Cs3Ac2NpS6 (C2/m) | r2SCAN+rVV10 | abs(m_spin) on Np (SOC) 3.53 μB
Li3Ni5OF11 (P1) | r2SCAN+U | effective density of states in the valence band at room temperature 3e+20 cm^-3 | splitting between the top valence band and the next same-spin band 0.32 eV | separation of the valence-band edges of the two spin channels 0.09 eV
AgBiGe2Se6 (C2/c) | r2SCAN+rVV10 | electron effective mass at 11° from the normal to the bc plane 0.26 m₀ | electron effective mass at 11° from the c axis 0.40 m₀ | b-axis electron effective mass 0.52 m₀
Sc6Ni5Ag (Cmmm) | DFT (r2SCAN) | optical dielectric constant (real part, 633 nm) -0.33 | ε″(633 nm) 7.1
α-NaAlO2 (R-3m) | DFT (r2SCAN) | average Bader volume of Na 7.3 Å^3 | average Bader volume of Al 3.2 Å^3 | average Bader volume of O 13.5 Å^3
C24H26N4O4 (P-1) | r2SCAN+rVV10 | mean atomic volume 8.8 Å^3/atom
CoInCrS3 (P21/m) | DFT (r2SCAN) | Co 3d projected DOS at the Fermi level (states/eV per Co atom) 0.30 | In 5s projected DOS at the Fermi level (states/eV per In atom) 0.032 | In 5p projected DOS at the Fermi level (states/eV per In atom) 0.016 | Cr 3d projected DOS at the Fermi level (states/eV per Cr atom) 0.068 | S 3p projected DOS at the Fermi level (states/eV per S atom) 0.13
LaIr2GaP (P4/nmm) | DFT (r2SCAN) | 4s-projected electron count per Ga site in the occupied bands 1.1 | centroid of the occupied Ga 4s PDOS (EF = 0) -6.87 eV | 4p-projected electron count per Ga site in the occupied bands 2.1 | centroid of the occupied Ga 4p PDOS (EF = 0) -3.54 eV | 3p-projected electron count per P site in the occupied bands 3.4 | centroid of the occupied P 3p PDOS (EF = 0) -5.60 eV
Mg3Sb (Pm-3m) | DFT (r2SCAN) | average Bader volume of Mg 12.5 Å^3 | average Bader volume of Sb 51.8 Å^3
Sr2SbCl (I41/amd) | r2SCAN+rVV10 | formation enthalpy -1.87 eV atom⁻¹
SrNiN3 (C2/m) | DFT (r2SCAN) | B/G ratio 3.10 | longitudinal acoustic velocity 4.16 km/s | transverse elastic wave velocity vt 1.98 km/s | average elastic wave velocity vm 2.22 km/s | Debye characteristic temperature 258 K | κL,min 0.68 W/(m K)
Sr2ZnGa7 (P-4m2) | DFT (r2SCAN) | unscreened plasma energy of the conduction electrons 4.78 eV | lowest bare plasma energy over all polarisations 2.58 eV | energy of the lowest plasmon mode 12.90 eV | solar absorptance of an opaque sample 39 % | visible light transmittance of a 10 nm film 16 % | bandwidth of hyperbolic dispersion 0.02 eV
La2AuAlSe5 (Cmc21) | r2SCAN+rVV10 shifted to the HSE06 gap | zero-frequency electronic refractive index 2.92 | electronic dielectric constant 8.50 | index of refraction at 589 nm 3.36 | zero-frequency electronic birefringence Δn(0) 0.066 | 589 nm birefringence 0.152 | optical absorption edge at 1 μm⁻¹ (direct transitions only) 1.91 eV
BaPb2Sn3Se6 (C2/m) | r2SCAN+rVV10 | NN Sn–Se separation 2.88 Å | NN Pb–Se separation 3.01 Å | NN Ba–Se separation 3.19 Å
BiTiRuO6 (P312) | r2SCAN shifted to the HSE06 gap | calculated blueshift of the absorption onset from the bandgap 0.31 eV | optical absorption edge at 10 μm⁻¹ (direct transitions only) 2.04 eV | α_direct at λ = 589 nm 18 per μm | ideal solar conversion efficiency of a 0.5 micron thick PV cell without phonon-assisted absorption 24.1 %
Ho6FeBi2 (P-62m) | r2SCAN+rVV10 | Bader partial charge averaged over Ho sites 1.06 e | Bader partial charge averaged over Fe sites -2.55 e | Bader partial charge averaged over Bi sites -1.91 e
RbKAgI3 (P21/m) | r2SCAN+rVV10 | Vzz at the Rb nucleus 2.46 ×10²¹ V/m² | EFG asymmetry parameter η at the Rb site 0.51 | abs(CQ) for Rb 7.96 MHz | highest pure quadrupole resonance frequency of rubidium 4.15 MHz | Vzz at the K nucleus -0.41 ×10²¹ V/m² | EFG asymmetry parameter η at the K site 0.21
Sr2Fe2F10·H2O (Cmce) | r2SCAN+U shifted to the HSE06 gap | zero-frequency electronic refractive index 1.52 | electronic dielectric constant 2.32 | index of refraction at 589 nm 1.54 | zero-frequency electronic birefringence Δn(0) 0.026 | 589 nm birefringence 0.028 | reciprocal dispersive power 51
C14 Laves phase DyOs2 | DFT (r2SCAN) | L* (CIELAB colour) 83 | CIE 1976 a* coordinate 2 | CIE b* 4 | C*ab 4
PbCrO3 (Pm-3m) | r2SCAN+U | ε″ (interband, 0.5 eV) 24 | ε″ (interband, 0.75 eV) 17 | ε″ (interband, 1 eV) 6.1 | ε″ (interband, 1.25 eV) 1.9 | ε″ (interband, 1.5 eV) 1.7 | ε″ (interband, 2 eV) 1.3
Ca3Sn (P63/m) | DFT (r2SCAN) | R(450 nm) 50 % | R(550 nm) 54 % | R(633 nm) 48 % | R(650 nm) 47 %
Ta2Nb5Ga (I4/mmm) | DFT (r2SCAN) | formation enthalpy -0.05 eV atom⁻¹
V3O7 (Pmmn) | r2SCAN+U+rVV10 | B0 74 GPa
K3Ag(SCN)4 (P21/c) | hybrid DFT (HSE06) | calculated smallest direct gap 4.83 eV | calculated band gap in the presence of spin-orbit coupling 4.82 eV
Sc3ZrO (P4/mmm) | DFT (r2SCAN) | calculated bandgap 0.00 eV
IrPt2Sb6 (P-31m) | DFT (r2SCAN) | plasma energy ħω_p 3.06 eV | vF,rms 5.06 ×10⁵ m/s | figure of merit ρ0λ 28.1 ×10⁻¹⁶ Ω m² | minimum unscreened plasma frequency 2.70 eV | highest plasma frequency ωp in any direction 3.68 eV | ρ × λ (best axis) 19.9 ×10⁻¹⁶ Ω m²
Li2Sn2S3 (C2/m) | DFT (r2SCAN) | splitting of the top two valence bands 1.77 eV
Pb5CdTe6 (C2/m) | r2SCAN+rVV10 | Bader partial charge averaged over Pb sites 0.76 e | Bader partial charge averaged over Cd sites 0.70 e | Bader partial charge averaged over Te sites -0.75 e
CaAgZnAl (F-43m) | DFT (r2SCAN) | ε″ (interband, 3 eV) 8.3 | ε″ (interband, 5 eV) 5.3
Y6Ir2AuTe3 (C2/m) | r2SCAN+rVV10 | resistivity × MFP, worst axis 32.2 ×10⁻¹⁶ Ω m²
Rb2Li2HfO4 (C2/m) | r2SCAN + spin-orbit coupling | r²SCAN bandgap including SOC 4.35 eV
La2Ir2Ga3 (C2/m) | DFT (r2SCAN) | 4s-projected electron count per Ga site in the occupied bands 1.1 | centroid of the occupied Ga 4s PDOS (EF = 0) -6.82 eV | 4p-projected electron count per Ga site in the occupied bands 2.0 | centroid of the occupied Ga 4p PDOS (EF = 0) -3.19 eV